{"compound": "InGaZnO4 in the amorphous phase", "system": "O atom (bonded to 1 In and 2 Ga; 2.91 Å from the defect) at interstitial H (charge -1; as H on metal; nearest metals Ga at 1.7 Å, Zn at 1.7 Å, Ga at 3.0 Å, In at 3.3 Å and Ga at 3.4 Å)", "method": "DFT-r2SCAN", "remark": "not checked against measurements; a learned potential made the glass; the structure isn't a minimum in HSE06; usually not the lowest form at this charge; without the cell's charged background, about 0.2 eV higher per unit of positive charge; with the core hole its sign may differ", "initial-state O 1s core-level binding energy shift relative to the O average in the defect-free film [eV]": 0.23, "initial-state ΔBE(O 1s) vs. the same atom without the defect [eV]": 0.17}